First-principles data

NaCl-type cerium(III) nitride, (110) facet, 3.5 Å film | PET-OMat-S (machine-learned potential) | surface energy per unit area 0.92 J/m^2